{"compound": "a-Si2N2O", "system": "reaction Si-O + HBr → Si-Br + H-O of one molecule with one Si-O bond, single reaction site chosen for low E_TS and low E_product, 1.63 Å bond, first shell of attacked Si: 3 O and 1 N, of leaving O: 2 Si, θ(Si–O–Si) = 120°", "method": "r²SCAN+rVV10", "remark": "this method missed its lab check on reaction energies; a learned potential made the glass; the attacked bond doesn't fully break", "Δ_rE relative to the infinitely separated molecule and glass, negative if exoergic [eV]": -0.16}
{"compound": "hydroxylated α-cristobalite SiO2(101) (single silanols, 4.9 OH/nm²)", "system": "reaction O-GaMe2* + H → O-GaMe(CH2)* + H2 (hydrogen abstraction by a radical; following O-H* + GaMe3 → O-GaMe2* + CH4; the grafted Ga is bonded to one O and one OH of the surface), 1.63 nm² supercell", "method": "HSE06-D3(BJ)//r²SCAN+rVV10", "remark": "not checked against measurements", "reaction energy with reactants and products at infinite separation [eV]": 0.03, "ΔE (separated reactants → adsorbed products, before desorption) [eV]": -0.05, "desorption energy of the gaseous byproduct [eV]": 0.08}
{"compound": "reaction Al(CH3CH(CH2)CH3)2(N(CH3)2)* → Al(CH3CH(CH2)CH3)(N(CH3)2)* + CH3CH(CH2)CH3* on Al/Sc-terminated Al3Sc(111)", "method": "r²SCAN+rVV10//rev-vdW-DF2", "remark": "this method puts whole depositions too far uphill", "ΔE_rxn (species adsorbed separately) [eV]": -0.19}
{"compound": "SiClN(CH3)2(ads) → N(CH3)2(ads) + SiCl(ads) on C54-phase TiSi2(111) with Si termination", "method": "RPBE//rev-vdW-DF2", "remark": "not checked against measurements", "ΔE_rxn (species adsorbed separately) [eV]": 0.31}
{"compound": "otherwise clean Si(001)-2×1, strained by +1.5% in its plane", "system": "reaction H* + H* → H2(g) (recombinative desorption) at neighbouring atoms of two dimers in one row (Si-H and Si-H), 2.44 nm² cell", "method": "HSE06-D3(BJ)//r²SCAN+rVV10", "remark": "not checked against measurements; a bare dimer is flat rather than buckled in some state; on this stretched face a flat dimer may be lower", "reaction energy to the separated products [eV]": 1.93, "energy of reaction to the adsorbed products (desorption not included) [eV]": 2.05, "desorption energy E_des (gaseous product) [eV]": -0.12}
{"compound": "clean TiN(100) surface", "system": "reaction HfCp(OMe)3 → C8H13HfO3* + H* (by C-H scission, with the H going to the surface's N; HfCp(OMe)3 = (cyclopentadienyl)trimethoxohafnium), 1.16 nm² supercell", "method": "optB88-vdW//r²SCAN+rVV10", "remark": "not checked against measurements", "reaction energy from the separated reactants to the adsorbed products [eV]": -1.97}
{"compound": "β-phase Si3N4 (0001) surface functionalized with NH2 at 6.0 groups/nm² and NH at 6.0 groups/nm²", "system": "etch step (*N)2SiF2 + MeOH(g) → (*N)SiF2(OCH3) + *NH (MeOH breaking the Si-N back bond; once the site has reacted with 1 HF; the site also has a dative bond to *NH2), 1.50 nm² surface cell", "method": "r²SCAN+rVV10", "remark": "not checked against measurements; other bonds change too", "reaction energy from separated reactants to product [eV]": -1.16, "ΔE_rxn (separated reactants → product, best site found) [eV]": -1.16}
{"compound": "CH3OH* ⟶ CH3O* + H* at the Si-terminated (011) facet of RhSi (MnP structure type, lattice constants b < a < c)", "method": "optB88-vdW//rev-vdW-DF2", "remark": "not checked against measurements", "ΔE_rxn (species adsorbed separately) [eV]": -0.86}
{"compound": "Al(C2H5)3F* + IrF5* → Al(C2H5)2F* + Ir(C2H5)F5* step on the (110) surface of IrAl with mixed Al/Ir termination", "method": "optB88-vdW//rev-vdW-DF2", "remark": "this method puts whole depositions too far uphill; a bond is so stretched that an adsorbate may be little more than its pieces", "ΔE_rxn (species adsorbed separately) [eV]": 0.34}
{"compound": "a-HfO2 slab with 6.7 surface OH per nm²", "system": "reaction O-H* + Hf(NMe2)4 → O-Hf(NMe2)3* + HNMe2 (Hf(NMe2)4 = tetrakis(dimethylamido)hafnium) at a full inhibitor layer of methanethiol (bound by MeSH + OH* → CH3S* + H2O; 3.3 per nm²), 1.19 nm² supercell", "method": "HSE06-D3(BJ)//r²SCAN+rVV10", "remark": "not checked against measurements; one patch of a glass that a learned potential made", "reaction energy from the separated reactants to the adsorbed products [eV]": -1.83, "reaction energy between isolated reactants and isolated products [eV]": -1.36}
{"compound": "elementary step CCHCHCHCCC* → CCHCHCHC* + C2* on CoAl(110) with mixed Al/Co termination", "method": "r²SCAN+rVV10//rev-vdW-DF2", "remark": "not checked against measurements; the energy of spin polarization is rev-vdW-DF2's; the program warned about an electronic state; the slab's lower magnetic state isn't used", "ΔE_rxn (species adsorbed separately) [eV]": -0.68}
{"compound": "a-Al2O3 slab with 7.2 surface OH per nm²", "system": "reaction O-[C2H5]* + MoCl5 → O-MoCl4* + [C2H5]Cl at a full inhibitor layer of iodoethane (bound by EtI + H* → C2H5* + HI; 4.5 per nm²), 1.11 nm² supercell", "method": "r²SCAN+rVV10", "remark": "not checked against measurements; one patch of a glass that a learned potential made; the slab has a lower form", "reaction energy from the separated reactants to the adsorbed products [eV]": -0.86, "reaction energy between isolated reactants and isolated products [eV]": -1.75}
{"compound": "bare W(110) slab", "system": "reaction [C5H14NSi]* + TaCl5 → Cl* + [C5H14NSi]TaCl4* at a full inhibitor layer of (dimethylamino)trimethylsilane (bound by SiMe3(NMe2) → SiC5H14N* + ½ H2; 2.0 per nm²), 1.48 nm² supercell", "method": "optB88-vdW//r²SCAN+rVV10", "remark": "not checked against measurements; other bonds change too", "reaction energy from the separated reactants to the adsorbed products [eV]": -1.79}
{"compound": "the reaction SiClF* → SiF* + Cl* on Si/Ti-terminated Ti5Si3(0001)", "method": "rev-vdW-DF2", "remark": "not checked against measurements; the program warned about an electronic state", "ΔE_rxn (species adsorbed separately) [eV]": -0.88}
{"compound": "Al(111) with 8.2 F per nm² on its terrace", "system": "etch step *AlF + *F → AlF2(g) (the Al is an adatom, and takes F from the terrace), 1.10 nm² cell", "method": "rev-vdW-DF2//r²SCAN+rVV10", "remark": "not checked against measurements; other bonds change too; the initial surface has a lower form; the open-shell product is less sure", "reaction energy to the separated products [eV]": 0.94}
{"compound": "CCCCC* dissociation into CCCC* and C* on Mo(321)", "method": "RPBE//rev-vdW-DF2", "remark": "not checked against measurements", "ΔE_rxn (species adsorbed separately) [eV]": 0.03}
{"compound": "reaction Ni(cyclo[C(CHCH3)CHCHCHCH])(EtCp)* → Ni(EtCp)* + cyclo[C(CHCH3)CHCHCHCH]* on Si-terminated NiSi2(111)", "method": "optB88-vdW//rev-vdW-DF2", "remark": "this method puts whole depositions too far uphill", "ΔE_rxn (species adsorbed separately) [eV]": -1.84}
{"compound": "low-k organosilicate glass (SiCOH) with a 2:3 CH3:Si ratio (Si27C18O45H54 supercell)", "system": "reaction Si-O + CH3OH → Si-OCH3 + H-O of one molecule with one Si-O bond, 3 typical bonds, averaged", "method": "PBE0-D3(BJ) on r²SCAN+rVV10 geometries", "remark": "the same calculation in r2SCAN+rVV10 missed its lab check on reaction energies; the glass is a bond-switching model", "Δ_rE relative to the infinitely separated molecule and glass, negative if exoergic [eV]": 0.14}
{"compound": "otherwise H-terminated Si0.75Ge0.25(001)-(2×1), coherently strained to Si (−1.0% strain)", "system": "reaction Cl* + H* → HCl(g) (recombinative desorption) at neighbouring atoms of two dimers in one row (Ge-Cl and Ge-H), 2.36 nm² surface cell", "method": "r²SCAN+rVV10", "remark": "not checked against measurements; one random arrangement of the alloy", "reaction energy to the separated products [eV]": 2.42}
{"compound": "the reaction C2H4* → 2 CH2* on Cu(111)", "method": "optB88-vdW//rev-vdW-DF2", "remark": "not checked against measurements", "ΔE_rxn (species adsorbed separately) [eV]": 1.81}
{"compound": "the reaction Co(Cp)* + O* → Co* + cyclo[CH(O)CHCHCHCH]* on Co(0001)", "method": "RPBE//rev-vdW-DF2", "remark": "this method puts whole depositions too far uphill", "ΔE_rxn (species adsorbed separately) [eV]": 1.85}
{"compound": "BPSG with an atomic ratio B:P:Si = 3:2:14 (modeled as Si28B6P4O75)", "system": "reaction P=O + H2O → P(OH)-OH of one molecule with one P=O bond, at one 1.45 Å double bond between the attacked P (bonded to 4 O) and O (bonded to 1 P), selected for its low transition state", "method": "r²SCAN+rVV10", "remark": "this method missed its lab check on reaction energies; the glass is a bond-switching model", "Δ_rE relative to the infinitely separated molecule and glass, negative if exoergic [eV]": 0.26}
{"compound": "amorphous MoO3 with an OH density of 4.1 nm⁻², as a model of native Mo oxide", "system": "reaction O-H* + MoCl5 → O-MoCl4* + HCl (with that O pulled off the surface), 1.46 nm² supercell", "method": "rev-vdW-DF2//r²SCAN+rVV10", "remark": "not checked against measurements; one patch of a glass that a learned potential made; other bonds change too", "reaction energy between isolated reactants and isolated products [eV]": -0.79}
{"compound": "hydrogen-passivated Si0.5Ge0.5(100)-2×1 surface with a single H bonded to every dimer atom", "system": "etch step (*Ge)2(*SiH)GeH + OH(g) → (*Ge)2(*SiH)Ge• + H2O(g) (OH• taking H), 1.22 nm² surface cell", "method": "HSE06-D3(BJ)//r²SCAN+rVV10", "remark": "not checked against measurements; one random arrangement of the alloy", "ΔE_rxn with reactants and products at infinite separation [eV]": -2.11, "energy of the adsorbed products relative to the separated reactants [eV]": -2.35, "desorption energy E_des of the volatile product [eV]": 0.24}